First-principles data

crystal & symmetry & system & method & result & observed \\
\hline
V$_4$CoNi$_3$Cu$_4$ & P$\bar{1}$ & - & r2SCAN & density 8.20 g/cm³; states at Fermi level 0.723 per eV per atom & - \\
Zn$_6$Al$_{10}$B & P$\bar{3}$m1 & - & r2SCAN & density 4.44 g/cm³; energy above competing phases 23 meV/atom; cohesive energy 2.98 eV/atom; states at Fermi level 0.29 per eV per atom & - \\
CsK$_2$Bi$_2$Ta$_3$O$_{12}$ & R$\bar{3}$m & - & r2SCAN & density 5.92 g/cm³; energy above competing phases 105 meV/atom; cohesive energy 5.64 eV/atom & - \\
zircon-type yttrium arsenate & - & - & r2SCAN & density 4.81 g/cm³; energy above competing phases -191 meV/atom; cohesive energy 5.68 eV/atom & density 4.866 g/cm³ (chernovite, single crystal, calculated from X-ray cell) \\
LiSiO(OH)$_3$ & Pc & - & r2SCAN+D4 & density 2.20 g/cm³; energy above competing phases 39 meV/atom & - \\
Mg$_2$HgF$_6$ & P4$_2$/mnm & - & r2SCAN & density 5.30 g/cm³; energy above competing phases 46 meV/atom; cohesive energy 4.07 eV/atom & - \\
chalcopyrite zinc silicon arsenide & - & - & r2SCAN & density 4.71 g/cm³; energy above competing phases -107 meV/atom; cohesive energy 3.24 eV/atom & density 4.7 g/cm³ (chalcopyrite) \\
CsB$_4$O$_6$ & P2$_1$/c & - & r2SCAN & density 2.97 g/cm³; energy above competing phases 101 meV/atom; cohesive energy 6.28 eV/atom & - \\
Ag$_{12}$Cd$_{12}$ScGa$_{11}$Te$_{36}$ & Cm & non-spin-polarized & r2SCAN+rVV10 & density 5.83 g/cm³; cohesive energy 2.90 eV/atom & - \\
Sm$_3$IrIn$_5$ & P$\bar{6}$2m & - & r2SCAN & density 9.04 g/cm³; energy above competing phases -22 meV/atom; states at Fermi level 0.38 per eV per atom & - \\
VAl & P4/mmm & - & r2SCAN & density 4.39 g/cm³; energy above competing phases 8 meV/atom; cohesive energy 4.43 eV/atom; states at Fermi level 0.52 per eV per atom & - \\
BiInSn$_6$Te$_8$ & Immm & - & r2SCAN & density 6.59 g/cm³; cohesive energy 2.91 eV/atom; states at Fermi level 0.09 per eV per atom & - \\
Heusler Co2HfSn & Fm-3m & - & r2SCAN & density 11.45 g/cm³; energy above competing phases -59 meV/atom; cohesive energy 5.16 eV/atom; states at Fermi level 0.18 per eV per atom & density 11.56 g/cm³ (AlCu2Mn type, X-ray density) \\
KTi2NbN4 & #11 & - & r2SCAN & density 5.12 g/cm³; energy above competing phases 97 meV/atom; cohesive energy 5.85 eV/atom; states at Fermi level 0.25 per eV per atom & - \\
hafnium disulfide & Fd$\bar{3}$m & - & r2SCAN+D4 & density 5.88 g/cm³; energy above competing phases 9 meV/atom & HfS2 (P-3m1): density 6.03 g/cm³ \\
Li$_5$Ag$_4$AuSc$_6$In$_4$O$_{20}$ & C2/m & - & r2SCAN & density 5.80 g/cm³; cohesive energy 5.15 eV/atom & - \\
Ge$_7$Si$_8$TeS$_{32}$ & P2 & - & r2SCANh & density 2.77 g/cm³ & - \\
Lu6Nb3C8 & P1 & - & r2SCAN & density 9.73 g/cm³; energy above competing phases -6 meV/atom; cohesive energy 6.88 eV/atom; states at Fermi level 0.14 per eV per atom & - \\
L12 Fe3Pt & Pm-3m & - & r2SCAN & density 11.45 g/cm³; energy above competing phases 53 meV/atom; cohesive energy 5.07 eV/atom; states at Fermi level 0.93 per eV per atom & - \\
LuTa$_2$C$_3$ & C2/m & - & r2SCAN & density 13.32 g/cm³; energy above competing phases -14 meV/atom; cohesive energy 7.93 eV/atom; states at Fermi level 0.24 per eV per atom & - \\
M′-type neodymium tantalate & - & - & r2SCAN & density 8.13 g/cm³; energy above competing phases -67 meV/atom & - \\
Pd$_5$Au$_4$In & Cmmm & - & r2SCAN & density 14.53 g/cm³; energy above competing phases 23 meV/atom; cohesive energy 3.89 eV/atom; states at Fermi level 0.41 per eV per atom & - \\
NaCa5Nb6O19 & P21 & - & r2SCAN & density 4.46 g/cm³; energy above competing phases 34 meV/atom; cohesive energy 6.42 eV/atom; states at Fermi level 0.15 per eV per atom & - \\
Sr$_3$TeS$_2$ & C2/m & - & r2SCAN+rVV10 & density 4.15 g/cm³; energy above competing phases 46 meV/atom; cohesive energy 4.71 eV/atom & - \\